{"formula": "LaAgSe2", "sg": "P2/m", "xc": "r²SCAN", "mean bond length between the La site and its 6 nearest neighbours [Å]": 3.019}
{"formula": "MgTiIrGa", "sg": "F4̄3m", "case": "+2% uniaxial strain along [111], other dimensions held", "xc": "DD-r2SCANH", "calculated E_gap [eV]": 1.38}
{"formula": "W2RuN", "sg": "P-6m2", "xc": "r²SCAN", "cell volume per atom [Å3/atom]": 12.5}
{"formula": "L12 Pt₃In", "sg": "Pm3̄m", "case": "+3.6% uniaxial strain along [001]", "xc": "HSE06", "remark": "without LO-TO splitting", "top zone-centre optical mode [cm^-1]": 183}
{"formula": "KHgBiBr₃Cl₃", "sg": "P1", "xc": "r2SCAN+D4", "remark": "doubtful", "directionally averaged hole effective mass (harmonic mean) [m_e]": 2.779}
{"formula": "Rh₂In₂Sn", "sg": "P3̄m1", "case": "+3% biaxial strain in the (0001) plane, other dimensions held", "xc": "mBEEF", "density of states within about 0.2 eV of the Fermi energy [states/eV per atom]": 0.468, "strain energy per atom [meV/atom]": 31.05, "average in-plane stress (tensile positive) [GPa]": 8.582}
{"formula": "RbNa₂SbO₄", "sg": "I4̄2m", "case": "+1% biaxial strain in the (001) plane", "xc": "PBEsol", "strain energy per atom [meV/atom]": 0.773, "average in-plane stress (tensile positive) [GPa]": 0.810}
{"formula": "Sc₆AlN₇", "sg": "Immm", "case": "-1.6% biaxial strain in the (001) plane", "xc": "HSE12s", "calculated E_gap [eV]": 1.21}
{"formula": "ordered Sn₀.₂Ge₀.₁Si₀.₇", "sg": "R3m", "xc": "vdW-DF2", "remark": "doubtful: it includes the strain energy of another functional's geometry", "formation energy per atom [eV per atom]": 0.20}
{"formula": "La₂O₂ClI", "sg": "P4mm", "xc": "PBEsol", "calculated E_gap [eV]": 3.32}
{"formula": "CoAl₄", "sg": "I4/mmm", "case": "+2.25% shear strain between [110] and [001]", "xc": "PET-OMat-S (machine-learned potential)", "strain energy per atom [meV/atom]": 0.382, "shear stress [GPa]": 0.405}
{"formula": "MgY₂Ag", "sg": "P4/mmm", "xc": "PBEsol", "incompressibility [GPa]": 55}